Simulation summary

At the rev-vdW-DF2 level, the reaction CH3CH(CH3)NH* → CH3CH(CH3)N* + H* on Ni/Si-terminated NiSi(010) (axes b < a < c) shows a length of the breaking N-H bond in the transition state of 1.54 Å, an imaginary frequency of the transition state (magnitude, rigid slab) of 1122 1/cm, a total net Bader charge of the adsorbed species in the TS geometry of -1.18 e and a zero-point energy contribution to the forward activation barrier of -0.22 eV.